Formula; Case; Functional; Net spin on all the C atoms [electrons]; Net spin on all the Si atoms [electrons]
4H-silicon carbide; silicon–vacancy defect pair (Si(C)–Va(C)), 4H host, spin-1/2 pair with charge -1 on two quasi-cubic carbon sites, roughly C1 symmetry; r2SCAN on HSE06 geometries; 0.28; 0.72